Computed values

1. VO2, (100)-oriented film, thickness ≈ 11 Å, S substituted for the outermost O: LDA mean distance to the closest neighbouring atom 1.882 Å, thickness d from the bottommost to the topmost atom 12.10 Å, substituent–host nearest-neighbor distance in the film 2.233 Å
2. Co3Se4 in C2/m, (001) surface, 10.6 Å film: PBEsol specific surface energy 1.28 J/m2
3. trigonal Zn3Cd2MgO6 in No. 156, In dopant on a Cd site (site 2 of 2), substituted fraction x = 1/6: PBE lattice parameter along the a axis 3.393 Å, lattice parameter c 16.67 Å, ⟨d⟩ from the doped site to its 4 NNs 2.101 Å, volume change per atom 0.241 %
4. AlB2-type ZrB2, neutral N interstitial, periodic cell with 24 atoms: PBEsol electronic density of states near the Fermi level (within about 0.4 eV) 0.171 states/eV per atom
5. SnCu, (10-10) film, about 11 Å thick: LDA work function Φ 4.61 eV
6. cubic La2O3 in Ia-3, neutral La vacancy (site 2 of 2), 40-atom cell, La-rich: r2SCAN formation energy E_f 14.01 eV
7. rhombohedral Al4AgCo in No. 166: PBE (remark: without LO-TO splitting) maximum zone-center phonon frequency (no LO-TO splitting) 330 1/cm
8. trigonal GaIn2SbAs2 in No. 156, Zn dopant on a Ga site, substituted fraction x = 1/4: PET-MAD-S 1.6 (machine-learned potential) energy of substitution 0.46 eV
9. orthorhombic MoW3Se8 in No. 25, neutral vacancy on the Se sublattice (site 1 of 4), periodic cell with 24 atoms: PBE+D3(BJ) average outward relaxation of the first-neighbor shell around the defect -0.078 Å, maximum host-atom displacement Δr_max 0.098 Å
10. rhombohedral NbSiC2 in No. 160, (11-20)-oriented surface, 9.6 Å slab: PBE mean distance to the closest neighbouring atom 1.916 Å, z_max − z_min of the slab's atomic positions 8.171 Å, shortest interatomic contact 1.816 Å
11. monoclinic Si5GeSn4 in No. 8, Sb dopant on a Sn site (next to 2 Ge and 2 Si), 25% Sb doping: r2SCAN calculated E_LUMO − E_HOMO 0.000 eV
12. tetragonal WNb5Ta2C2N6 in No. 107: revTPSS (remark: doubtful: it includes the strain energy of another functional's geometry) ΔH_f -0.81 eV/atom
13. orthorhombic Ta2HfSi6 in No. 21, (001)-oriented surface, 13.3 Å slab: PET-OMAD-S (machine-learned potential) specific surface energy 2.28 J/m2
14. orthorhombic NaSi2N3 in No. 36: rSCAN (remark: doubtful: it includes the strain energy of another functional's geometry) ΔH_f -1.18 eV/atom
15. HfSTe, neutral vacancy on the S sublattice in a sheet, periodic cell with 36 atoms: PBEsol (remark: doubtful) work function Φ 4.49 eV
16. monoclinic SnSiO4 in No. 14: PBEsol mean separation ⟨d⟩ between tin and its 6 closest neighbors 2.048 Å
17. fluorite-type Al2Cu in Fm-3m, (110) surface, 12.3 Å film: PBE work function Φ 4.44 eV
18. orthorhombic Au3K2 in No. 71, (100)-oriented surface, 9.7 Å slab: optB86b-vdW (remark: doubtful) work function Φ 3.00 eV
19. cubic Sc3GaN4 in No. 215, neutral F interstitial, 32-atom supercell, referenced to the pure elements: PBEsol formation energy E_f -1.47 eV
20. trigonal AlInN2 in No. 156, C dopant on a N site (next to 3 Al and 1 In), substituted fraction x = 1/18: LAK calculated largest spacing between adjacent energy levels near the Fermi level 1.804 eV, calculated E_LUMO − E_HOMO 0.000 eV [expt.: Al0.5In0.5N (alloy, wurtzite, P63mc): optical gap 2.56 eV (film, sputtered on sapphire, degenerate n-type 10^20-10^21 cm-3, Burstein-Moss shifted)]
21. rhombohedral InBiSnTe4 in No. 160, two-dimensional (2D) nanosheet, 1-layer slab: rev-vdW-DF2 (remark: doubtful) conduction band minimum below the vacuum level 4.73 eV
22. Sn2Si3C2Ge3 in R3m, (11-20) surface, 3.7 Å film: LDA valence band maximum below the vacuum level 4.76 eV
23. NaO2 in Pnnm, (010) surface, 13.9 Å film: revPBE electronic density of states near the Fermi level (within about 0.2 eV) 1.134 states/eV per atom
24. orthorhombic VTiO4 in No. 31, (100)-oriented surface, 5.6 Å slab: PBEsol work function Φ 4.75 eV